Calculated properties

According to r2SCAN+rVV10, the reaction N-H* + ZrCl4 → N-ZrCl3* + HCl (first ligand exchange) on β-Si3N4(0001) with 6.0 NH2 and 6.0 NH per nm² (1.50 nm² cell) has a product-state bond length of the newly formed Zr–N bond of 2.14 Å.